First-principles data

| Crystal | Space group | System | Method | Result |
|---|---|---|---|---|
| Cr1 Ge24 Pt11 | P2/m, monoclinic | - | r²SCAN | magnetic moment 0.00 μB per atom |
| C1 O2 Sc3 | Immm, orthorhombic | - | r2SCAN+rVV10 | atomic volume 11.5 Å³ per atom |
| Bi1 Sb3 Te6 | Cm, monoclinic | - | r2SCAN+rVV10 | atomic volume 33.4 Å³ per atom |
| Mn4Co3 | R-3 | - | r²SCAN | E_form -0.16 eV per atom |
| Ca4 O5 Zn1 | I4, tetragonal | - | DD-RSH-CAM with spin-orbit coupling | computed Eg^dir − Eg (DD-RSH-CAM) 0.01 eV |
| As1 Te1 | Fm-3m, cubic | - | r2SCAN+rVV10 | ρ 6.63 g/cm³; energy above the lowest-energy combination of other phases 125 meV/atom; E_coh per atom 2.66 eV per atom; density of states at the Fermi energy 0.48 per eV per atom |
| SrZn2P2 | P-3m1 | - | r²SCAN | ρ 4.55 g/cm³; energy above the lowest-energy combination of other phases -98 meV/atom; E_coh per atom 3.14 eV per atom |
| Nb4SiC2 | Cmcm | (130) surface | r²SCAN | electron work function 4.15 eV |